gas-phase ion-pair formation e⁻ + BH2Ph → BH2⁺ + Ph⁻ + e⁻ / ωB97M-V//ωB97X-D3(BJ) (remark: not checked against measurements) / thermochemical threshold energy at 0 K: 12.23 eV
the gas-phase ion-pair formation e⁻ + AlCl(NiPr2) → AlCl⁻ + NiPr2⁺ (rearranged) + e⁻ / r2SCAN-D4//ωB97X-D3(BJ) (remark: not checked against measurements) / thermochemical threshold energy at 0 K: 6.89 eV
gas-phase ion-pair formation e⁻ + TiCpF3 → TiCpF2⁺ + F⁻ + e⁻ / B2GP-PLYP-D3(BJ)//ωB97X-D3(BJ) (remark: not checked against measurements) / thermochemical threshold energy at 0 K: 9.65 eV
gas-phase ion-pair dissociation e⁻ + TaOCl → TaCl⁺ + O⁻ + e⁻ / PBE0-D3(BJ)//ωB97X-D3(BJ) (remark: not checked against measurements; a ground state's spin is unsure; lacks the spin-orbit correction) / thermochemical threshold energy at 0 K: 13.77 eV
gas-phase ion-pair formation e⁻ + Nb(NtBu)(OH) → Nb(NtBu)⁺ + OH⁻ + e⁻ / PBE0-D3(BJ)//ωB97X-D3(BJ) (remark: not checked against measurements; a ground state's spin is unsure) / thermochemical threshold energy at 0 K: 9.54 eV
HfCl2(NH2) + Cl⁺ + 2e⁻ channel in the electron ionization of gas-phase HfCl3(NH2) / CCSD(T)//ωB97X-D3(BJ) (remark: not checked against measurements) / thermochemical threshold energy at 0 K: 18.14 eV
Se(CF3)⁻ formation by electron attachment to gas-phase Se(CF3)Cl with loss of a neutral chlorine atom / PBE0-D3(BJ)//ωB97X-D3(BJ) (remark: not checked against measurements) / thermochemical threshold energy at 0 K: -0.22 eV
GeClBr2 + Cl⁺ + 2e⁻ channel in the electron ionization of gas-phase GeCl2Br2 / CCSD(T)//ωB97X-D3(BJ) (remark: not checked against measurements) / thermochemical threshold energy at 0 K: 16.63 eV
gas-phase DEA reaction e⁻ + TaO → Ta⁻ + O / r2SCAN-D4//ωB97X-D3(BJ) (remark: not checked against measurements; includes a large, rough spin-orbit shift; an atom's spin-orbit lowering may be too small) / thermochemical threshold energy at 0 K: 7.93 eV
dissociative ionization of gas-phase NbO2Cl by electron impact to give NbOCl⁺ + O + 2e⁻ / ωB97M-V//ωB97X-D3(BJ) (remark: not checked against measurements) / thermochemical threshold energy at 0 K: 14.49 eV
gas-phase ion-pair dissociation e⁻ + MnOF2 → MnF2⁺ + O⁻ + e⁻ / B2GP-PLYP-D3(BJ)//ωB97X-D3(BJ) (remark: not checked against measurements; spin-contaminated) / thermochemical threshold energy at 0 K: 11.61 eV
gas-phase dissociative ionization e⁻ + BH2(NMe3) → BH(NMe3) + H⁺ + 2 e⁻ / PBE0-D3(BJ)//ωB97X-D3(BJ) (remark: not checked against measurements; a ground state's spin is unsure) / thermochemical threshold energy at 0 K: 17.90 eV
the gas-phase dissociative ionization e⁻ + CHF2CF2 → C2F4⁺ + H + 2 e⁻, parent molecule: 1,1,2,2-tetrafluoroethyl radical / ωB97M-V//ωB97X-D3(BJ) (remark: not checked against measurements) / thermochemical threshold energy at 0 K: 11.85 eV
dissociative ionization of gas-phase IF7 by electron impact to give IF6⁺ + F + 2e⁻ / CCSD(T)//ωB97X-D3(BJ) (remark: not checked against measurements) / thermochemical threshold energy at 0 K: 11.87 eV
the gas-phase ion-pair formation e⁻ + SiF3(OCH2CF3) → SiF3⁻ + OCH2CF3⁺ (rearranged) + e⁻ / r2SCAN-D4//ωB97X-D3(BJ) (remark: not checked against measurements) / thermochemical threshold energy at 0 K: 10.84 eV
gas-phase dissociative electron attachment e⁻ + CrO2Me2 → Cr(O)Me2⁻ + O / r2SCAN-D4//ωB97X-D3(BJ) (remark: not checked against measurements; the double hybrid and the other functionals disagree) / thermochemical threshold energy at 0 K: 4.31 eV
gas-phase dissociative electron attachment e⁻ + B(vinyl)Cl2 → BCl2⁻ + C2H3 / B2GP-PLYP-D3(BJ)//ωB97X-D3(BJ) (remark: not checked against measurements) / thermochemical threshold energy at 0 K: 3.74 eV
the gas-phase dissociative electron attachment e⁻ + PF2Br → PF2⁻ + Br / PBE0-D3(BJ)//ωB97X-D3(BJ) (remark: not checked against measurements) / thermochemical threshold energy at 0 K: 2.34 eV
the gas-phase dissociative ionization e⁻ + GaCl3(PH3) → GaCl3 + PH3⁺ + 2 e⁻ / ωB97M-V//ωB97X-D3(BJ) (remark: not checked against measurements) / thermochemical threshold energy at 0 K: 10.48 eV
gas-phase dissociative electron attachment e⁻ + ScHEt2 → ScHEt + C2H5⁻ / CCSD(T)//ωB97X-D3(BJ) (remark: not checked against measurements) / thermochemical threshold energy at 0 K: 3.25 eV
the gas-phase ion-pair formation e⁻ + Zn(O2CH)2 → Zn(O2CH)⁺ + O2CH⁻ + e⁻ / B2GP-PLYP-D3(BJ)//ωB97X-D3(BJ) (remark: not checked against measurements) / thermochemical threshold energy at 0 K: 9.29 eV
the gas-phase dissociative ionization e⁻ + Co(NH2)2 → Co(NH2) + NH2⁺ + 2 e⁻ / ωB97M-V//ωB97X-D3(BJ) (remark: not checked against measurements; spin-contaminated) / thermochemical threshold energy at 0 K: 14.57 eV
gas-phase dissociative electron attachment e⁻ + GeH2Ph → GeH2 + Ph⁻ / r2SCAN-D4//ωB97X-D3(BJ) (remark: not checked against measurements) / thermochemical threshold energy at 0 K: 1.82 eV
the gas-phase dissociative ionization e⁻ + Ni(OH)2 → Ni(OH)⁺ + OH + 2 e⁻ / r2SCAN-D4//ωB97X-D3(BJ) (remark: not checked against measurements) / thermochemical threshold energy at 0 K: 12.53 eV
the gas-phase dissociative electron attachment e⁻ + Fe(CO)2(NO)2 → Fe(CO)2(NO) + NO⁻ / r2SCAN-D4//ωB97X-D3(BJ) (remark: not checked against measurements) / thermochemical threshold energy at 0 K: 2.26 eV
the gas-phase dissociative electron attachment e⁻ + SnMe3(SiMe3) → SnMe2(SiMe3)⁻ + CH3 / r2SCAN-D4//ωB97X-D3(BJ) (remark: not checked against measurements) / thermochemical threshold energy at 0 K: 1.03 eV
dissociative attachment process e + WOCl4(OH2) → O⁻ + WCl4(OH2) in the gas phase / ωB97M-V//ωB97X-D3(BJ) (remark: not checked against measurements) / thermochemical threshold energy at 0 K: 4.25 eV
gas-phase dissociative ionization e⁻ + InH2(SMe) → InH2⁺ + SMe + 2 e⁻ / ωB97M-V//ωB97X-D3(BJ) (remark: not checked against measurements) / thermochemical threshold energy at 0 K: 9.76 eV
SiF2I + F⁺ + 2e⁻ channel in the electron ionization of gas-phase SiF3I / ωB97M-V//ωB97X-D3(BJ) (remark: not checked against measurements) / thermochemical threshold energy at 0 K: 24.17 eV
the gas-phase dissociative electron attachment e⁻ + GaMe(NCO) → GaMe + NCO⁻ / r2SCAN-D4//ωB97X-D3(BJ) (remark: not checked against measurements) / thermochemical threshold energy at 0 K: -0.33 eV
the gas-phase dissociative ionization e⁻ + SiHCl3 → SiHCl2⁺ + Cl + 2 e⁻ / ωB97M-V//ωB97X-D3(BJ) (remark: not checked against measurements) / thermochemical threshold energy at 0 K: 12.47 eV
gas-phase dissociative electron attachment e⁻ + Zr(vinyl)Cl3 → ZrCl3 + C2H3⁻ / B2GP-PLYP-D3(BJ)//ωB97X-D3(BJ) (remark: not checked against measurements) / thermochemical threshold energy at 0 K: 2.86 eV